Calculated properties

Cl4 Cs5 Te1 (space group No. 87) by r2SCAN+rVV10 => formation energy per atom -2.0 eV atom⁻¹
Ba2Pd2BBr2 (space group I4/mmm) by r2SCAN+rVV10 => formation energy per atom -1.3 eV atom⁻¹
In1 O4 Sb1 (space group No. 13) by r2SCAN+rVV10 => formation energy per atom -1.8 eV atom⁻¹
K2ZnSi2O6 (space group C2221) by r²SCAN => formation energy per atom -2.6 eV atom⁻¹
Mg1 Na2 S2 (space group No. 156) by r2SCAN+rVV10 => formation energy per atom -1.4 eV atom⁻¹
C1 Gd2 I1 (space group No. 166) by r²SCAN => formation energy per atom -0.9 eV atom⁻¹
PbHfF6 (space group Cmme) by r²SCAN => formation energy per atom -3.5 eV atom⁻¹
Ba2 I1 P1 (space group No. 166) by r2SCAN+rVV10 => formation energy per atom -1.7 eV atom⁻¹